DFT results

[r²SCAN+U] Ni3MoO6 in P21/c: ΔEf = -1.50 eV/atom
[r²SCAN+rVV10] TaFe3Se5 in P-1, No. 2: net spin moment = 0.02 μB/atom
[r2SCAN] YCe2LaO6 in P3m1, No. 156 (remark: the magnetic order is undecided): largest atomic magnetic moment = 0.90 μ_B, spontaneous magnetization = 0.00 T
[HSE06 with spin-orbit coupling] pilsenite (Bi4Te3) in R-3m: SOC-induced band gap narrowing (HSE06) = 0.00 eV
[r2SCAN] Li2BaSn in Pmmn, (011) surface: E_surf = 0.48 J/m^2
[HSE06] AlPO2S2 in P4_2/m, No. 84: calculated band-gap energy = 4.34 eV
[AMSET (on r²SCAN's bands)] ordered Mg0.25Zn0.75Se in I-42m, No. 121: electron drift mobility in the PV cell = 331.5 cm² V⁻¹ s⁻¹, hole mobility (μh) of the cell's absorber = 30.6 cm² V⁻¹ s⁻¹
[r2SCAN] BaSiBi in P1, No. 1: ΔEf = -0.60 eV/atom